DFT results

Calculations on Cd₂SeTe₂Zn (space group Cm) with HSE06 yield a formation energy from the elements of -0.65 eV per atom.
Calculations on the (100) face of lanthanum nickel phosphide (La₂Ni₄P₃) (space group I-4m2) (3.9 Å film) with HSE06 yield a N(E) within ~0.2 eV of EF of 0.630 states/eV per atom.
With r²SCAN+SOC, we obtain for the (110) surface of MgAgBi (space group F-43m) (16.4 Å film) a work function Φ of 4.05 eV.
With r2SCAN, we obtain for a neutral Zr-on-Zn antisite in MgZrRhZn (space group F-43m) (32-atom cell) a N(E) within ~0.4 eV of EF of 0.603 states/eV per atom.
Calculations on V(Ge)⁰ (site 4 of 10) in Ge₁₀SiSn (space group Cm) (36-atom cell) with r2SCAN yield a calculated E_gap (HOMO-LUMO) of 0.000 eV.
With PBEsol, we obtain for Pd(Rh) in Zr₂NbRh intermetallic (space group P4/mmm) (1 in 8) a ΔE_sub of 0.14 eV.
Calculations on the (100) face of AsCaGeRu₂ (space group I4mm) (8.4 Å film) with r²SCAN+rVV10 (remark: doubtful: it includes the strain energy of another functional's geometry) yield a surface energy per unit area of 1.93 J m-2.
Calculations on a neutral Sb interstitial in AuSnSb (space group P3m1) (27-atom cell) with OFR2 yield a N(E) within ~0.4 eV of EF of 0.466 states/eV per atom.
Calculations on the (001) face of Se₈SiTa₄ (space group F-43m) (15.5 Å film) with MVS yield a work function Φ of 4.04 eV.
Calculations on Ru substituting for S (site 2 of 3) in HfS3 (space group P21/m) (4.17% Ru) with HSE06 yield a calculated maximum bandgap in the neighbourhood of the Fermi energy of 1.494 eV, a calculated E_gap (HOMO-LUMO) of 1.494 eV, a total magnetization of the cell of 2 μ_B and a largest on-site spin moment of 1.333 μ_B. As measured, undoped HfS3 (ZrSe3 type, P21/m) has an optical gap of 2.8 eV (optical absorption).
With HSE03, we obtain for Sn(Ti) in titanium silicide (TiSi₂) (space group P3₂12) (1 in 9) a N(E) within ~0.4 eV of EF of 0.310 states/eV per atom.
Calculations on the (0001) surface of Fe2Al (space group P-3m1) (5.1 Å film) with LDA (remark: doubtful) yield a N(E) within ~0.2 eV of EF of 0.931 states/eV per atom and a largest on-site spin moment of 0.000 μ_B.
With PBEsol, we obtain for Ti(Zr)⁰ in zirconium titanium nitride (ZrTi₃N) (space group Pm-3m) (35-atom cell) a N(E) within ~0.4 eV of EF of 0.952 states/eV per atom.
Calculations on LaRu2Zn2C (space group P4/mmm) with r2SCAN yield a unit-cell parameter a of 4.114 angstrom and a c of 5.614 angstrom.
Calculations on Sn(Si)⁰ (next to 3 Si and 1 Sn) in ordered Sn₀.₀₆₂₅Ge₀.₀₆₂₅Si₀.₈₇₅ (space group F-43m) (32-atom cell) with HSE06 yield a calculated maximum bandgap in the neighbourhood of the Fermi energy of 0.505 eV and a calculated E_gap (HOMO-LUMO) of 0.505 eV.
Calculations on P(B) in AlB2-type B₂Nb (1 in 16) with HSE12s yield a N(E) within ~0.4 eV of EF of 0.329 states/eV per atom.
Calculations on the (10-10) surface of Y2ZrRh3 (space group P-3m1) (8.2 Å film) with PBEsol yield a surface energy per unit area of 1.47 J m-2.
Calculations on Au(Ag) (14-fold site) in La₄PdAg₃ intermetallic (space group P4/mmm) (1 in 12) with SG4 (remark: doubtful: it includes the strain energy of another functional's geometry) yield a ΔE_sub of -1.05 eV.
Calculations on a (010) film of Ba₅ZnIn₂ intermetallic (about 7 Å thick (on the ordered crystal's own axes), with Ca for the outermost Ba) with PBEsol yield a N(E) within ~0.2 eV of EF of 0.777 states/eV per atom.
Calculations on a (11-20) film of copper iron antimonide (CuFeSb) (about 8 Å thick, with Au for the outermost Cu) with PBEsol yield a calculated band gap of 0.00 eV.
With LDA, we obtain for a (100) film of strontium copper arsenide (SrCu₂As₂) (about 11 Å thick (on the ordered crystal's own axes)) a N(E) within ~0.2 eV of EF of 0.326 states/eV per atom.
With LDA, we obtain for Mn(Ir) in sodium lead iridium hydride (NaPbIrH₆) (space group F-43m) (1 in 4) (remark: doubtful: it includes the strain energy of another functional's geometry) a ΔE_sub of 2.57 eV.
Calculations on the (010) surface of In2B2PAs3 (space group Cm) (7.5 Å film) with HSE12s yield a calculated band gap of 0.81 eV.
With PBEsol, we obtain for the (100) face of Ir₄Rh₅ intermetallic (space group I4/mmm) (8.1 Å film) a surface energy per unit area of 3.03 J m-2.
Calculations on Br(Se) (site 5 of 5) in Hf₂SSe₅Ti (space group Cm) (1 in 15) with r²SCAN+D3(BJ)-ATM (remark: doubtful: it includes the strain energy of another functional's geometry) yield a ΔE_sub of -0.48 eV.
With PBEsol, we obtain for Fe(Pt) in Pt₂NiCu₉ intermetallic (space group P-3m1) (1 in 6) a unit-cell parameter a of 5.118 angstrom, a c of 6.265 angstrom, an average distance from the dopant site to its 12 nearest neighbors of 2.538 angstrom and a per-atom volume change ΔV/V0 of -0.749 %.
With r2SCAN, we obtain for the (110) surface of Sc2RhZn (space group P4/mmm) (4.6 Å film) a N(E) within ~0.2 eV of EF of 0.746 states/eV per atom.
With rVV10, we obtain for N(O) (next to 1 Se and 2 V) in H₂O₅SeV (space group P-1) (1 in 20) a ΔE_sub of 2.97 eV.
With r2SCAN, we obtain for yttrium manganese boride (YMn₂B₂) (space group I4/mmm) a N(E) within ~0.4 eV of EF of 0.449 states/eV per atom, a spin polarisation in the vicinity of the Fermi level of -17.94 % and a largest on-site spin moment of 2.207 μ_B.
With HSE06, we obtain for V(P)⁰ (site 3 of 4) in ordered AlP₀.₈Sb₀.₂ (space group Cm) (30-atom cell, from the pure elements) (remark: doubtful: it includes the strain energy of another functional's geometry) an energy of formation of 4.92 eV.
With PBEsol, we obtain for TiPd₇ intermetallic (space group I4/mmm) (remark: without LO-TO splitting) a top zone-centre optical mode of 230 cm-1.
With rVV10, we obtain for a sheet of MgZnBi (space group C2/m) (2 layers) an average nearest-neighbor distance of 2.772 angstrom, a geometric thickness (center to center of the outermost atoms) of 12.13 angstrom and an average spacing between neighboring layers of 7.448 angstrom.